{"compound": "hydroxylated monoclinic ZrO₂(1̄11) facet bearing 4.5 bridging OH groups per square nanometer", "system": "reaction C2H3O2* + H2 → AcOH + H* at a full inhibitor layer of acetic acid (bound by AcOH + OH* → C2H3O2* + H2O; 4.5 per nm²), 1.33 nm² supercell, gas pressure 10 Pa", "method": "transition-state theory on optB88-vdW//r²SCAN+rVV10", "remark": "r2SCAN+rVV10 missed its lab check on layers' densities and losses; with estimated vibrations", "Arrhenius activation energy of desorption of the gaseous product (250 °C) [eV]": 1.36, "log10 of the rate constant of desorption of the gaseous product in s⁻¹ (250 °C)": 4.6}
{"compound": "amorphous MoO₃ with 4.1 OH/nm² (model of the native oxide on Mo)", "system": "reaction O-H* + Hf(OtBu)4 → O-Hf(OtBu)3* + tBuOH (Hf(OtBu)4 = tetrakis(tert-butoxo)hafnium), 1.46 nm² supercell, gas pressure 10 Pa", "method": "transition-state theory on optB88-vdW//r²SCAN+rVV10", "remark": "not checked against measurements; a structure isn't fully relaxed; an upper limit; one patch of a glass that a learned potential made; with estimated vibrations", "Arrhenius activation energy of desorption of the gaseous product (250 °C) [eV]": 0.72, "log10 of the rate constant of desorption of the gaseous product in s⁻¹ (250 °C)": 6.7}